First-principles data

With DFT-r2SCAN, we obtain for the (100) surface of ScAlTa2O8 in Cmmm (9.7 Å film) a conduction band minimum below the vacuum level of 5.9 eV.
With TM, we obtain for SnZnCo in Ama2 (remark: doubtful: it includes the strain energy of another functional's geometry) an enthalpy of formation of -0.1 eV atom⁻¹.